1. MgGe2O4 [#74]: LDA volume 11.2 Å³/atom
2. HfNbN2 [#74]: MACE-MPA-0 (machine-learned potential) volume 11.4 Å³/atom
3. ZrSi3C4 [P3m1]: GFN1-xTB (tight binding) volume 12.7 Å³/atom
4. In2TeSe [#160]: r2SCAN+D3(BJ) volume 32.4 Å³/atom